Formula, Symmetry, Method, Result
nickel chromium tin oxide Ni₂CrSnO₆, No. 146, r2SCAN+U, Ni 3d PDOS per atom integrated over occupied states 8.1; DOS-weighted average of E − EF over occupied Ni 3d states -3.35 eV; Cr 3d PDOS per atom integrated over occupied states 4.0; DOS-weighted average of E − EF over occupied Cr 3d states -2.63 eV; Sn 5s PDOS per atom integrated over occupied states 0.6; DOS-weighted average of E − EF over occupied Sn 5s states -7.37 eV
intermetallic Ru₂RhGa₃, No. 65, DFT (r2SCAN), Ru 4d PDOS per atom integrated over occupied states 7.5; DOS-weighted average of E − EF over occupied Ru 4d states -2.01 eV; Rh 4d PDOS per atom integrated over occupied states 8.4; DOS-weighted average of E − EF over occupied Rh 4d states -2.56 eV; Ga 4s PDOS per atom integrated over occupied states 0.9; DOS-weighted average of E − EF over occupied Ga 4s states -7.53 eV
intermetallic Pt₃Sn₂Bi, No. 63, DFT (r2SCAN), Pt 5d PDOS per atom integrated over occupied states 9.0; DOS-weighted average of E − EF over occupied Pt 5d states -3.72 eV; Sn 5s PDOS per atom integrated over occupied states 1.5; DOS-weighted average of E − EF over occupied Sn 5s states -7.82 eV; Sn 5p PDOS per atom integrated over occupied states 2.5; DOS-weighted average of E − EF over occupied Sn 5p states -3.89 eV
intermetallic Sr₂AgZn₄Al₃, No. 115, DFT (r2SCAN), Ag 4d PDOS per atom integrated over occupied states 9.8; DOS-weighted average of E − EF over occupied Ag 4d states -5.11 eV; Zn 3d PDOS per atom integrated over occupied states 10; DOS-weighted average of E − EF over occupied Zn 3d states -7.48 eV; Al 3p PDOS per atom integrated over occupied states 3.2; DOS-weighted average of E − EF over occupied Al 3p states -2.22 eV
NaAl5Ti2O12, Pbam, DFT (r2SCAN), Al 3p PDOS per atom integrated over occupied states 0.7; DOS-weighted average of E − E_VBM over occupied Al 3p states -3.69 eV; Ti 3d PDOS per atom integrated over occupied states 1.9; DOS-weighted average of E − E_VBM over occupied Ti 3d states -3.10 eV; O 2p PDOS per atom integrated over occupied states 5.1; DOS-weighted average of E − E_VBM over occupied O 2p states -2.47 eV
BiLaCaSrO₆, No. 7, DFT (r2SCAN), La 5d PDOS per atom integrated over occupied states 1.2; DOS-weighted average of E − E_VBM over occupied La 5d states -1.78 eV; La 4f PDOS per atom integrated over occupied states 0.2; DOS-weighted average of E − E_VBM over occupied La 4f states -1.03 eV; Bi 6s PDOS per atom integrated over occupied states 1.0; DOS-weighted average of E − E_VBM over occupied Bi 6s states -7.98 eV
intermetallic Nb₆VCu, No. 139, DFT (r2SCAN), Nb 4d PDOS per atom integrated over occupied states 4.3; DOS-weighted average of E − EF over occupied Nb 4d states -1.92 eV; V 3d PDOS per atom integrated over occupied states 3.8; DOS-weighted average of E − EF over occupied V 3d states -1.40 eV; Cu 3d PDOS per atom integrated over occupied states 9.6; DOS-weighted average of E − EF over occupied Cu 3d states -3.48 eV
C₁₈H₁₇N₃S₂, No. 4, r2SCAN+rVV10, C 2p PDOS per atom integrated over occupied states 2.8; DOS-weighted average of E − E_VBM over occupied C 2p states -5.19 eV; H 1s PDOS per atom integrated over occupied states 0.7; DOS-weighted average of E − E_VBM over occupied H 1s states -6.19 eV; N 2p PDOS per atom integrated over occupied states 3.2; DOS-weighted average of E − E_VBM over occupied N 2p states -5.85 eV